Simulation summary

compound & space group & method & net magnetic moment μ [μ_B/atom] \\
\hline
copper(II) fluoride & Pnma & r²SCAN+U & 0.00 \\
AgZn3(CO3)4 & C2 & r2SCAN & 0.00 \\